the aqueous conversion of [AlF5(H2O)]²⁻ (octahedral, singlet) to [AlF5]²⁻ (trigonal bipyramidal, singlet), balanced by liquid water by LC-ωPBE-D3(BJ)/SMD//B3LYP-D4 with no outer waters (remark: not checked against measurements) => standard Gibbs energy change at 25 °C -21.7 kJ/mol